Calculations on a surface Ti atom (bonded to 8 Si, and to Cl of the adsorbate; 0.1 Å above the adsorbate-free surface's top heavy atom) beside intact adsorbed HfCl4 on pristine C54 TiSi2(001) (adsorbate coverage of 0.64 per nm²) with r²SCAN ΔSCF on r²SCAN+rVV10 geometries (remark: its lab check passed, but had no case like this; the thin slab distorts; the surface is metastable, as it has a lower form; partly dissociated, with a bond stretched by over 18%; its calibration, in a metal, may not carry over) yield a core-level Ti 2p3/2 binding energy (from the Fermi level, calibrated to one measured line) of 454.11 eV.
Calculations on a Ti atom (in Cl3Ti; bonded to 3 Cl, and to 3 O of the surface) of the adsorbed product of the step O-H* + TiCl4 → O-TiCl3* + HCl on hydroxylated (0001) surface of α-Al2O3 with a bridging OH density of 15.3 nm⁻² (adsorbate coverage of 0.73 per nm²) with PBEsol ΔSCF on r²SCAN+rVV10 geometries (remark: its lab check passed, but had no case like this; its calibration, in a metal, may not carry over; the product may have lower forms; less sure, as electrons probably drifted into a level that the hole pulls down; less sure for a transition metal in a compound) yield a core-level Ti 2p3/2 binding energy (from the vacuum level of the adsorbate-free surface, calibrated to one measured line) of 461.54 eV.